1. tetragonal GeO2(110) on a tetragonal InGaSb2(100) [zincblende (110)] substrate: r2SCAN+rVV10 work of separation per unit area 1.07 J/m^2, minimum atom–atom distance between film and substrate 1.95 Å, interface dipole Δ 1.40 eV
2. tetragonal PrOI(001) on a cubic Si(100) substrate: r2SCAN+rVV10 work of separation per unit area 0.262 J/m^2, minimum atom–atom distance between film and substrate 2.98 Å, interface dipole Δ -0.553 eV
3. cubic BAs(110) on a β-Ag2MoO4(110) substrate: r2SCAN+rVV10 work of separation per unit area 1.52 J/m^2, minimum atom–atom distance between film and substrate 1.42 Å, interface dipole Δ 0.254 eV
4. hexagonal Mg(0001) on a β-Mg2V2O7(001) substrate: r2SCAN+rVV10 (remark: this method failed a lab check: work of separation) work of separation per unit area 0.903 J/m^2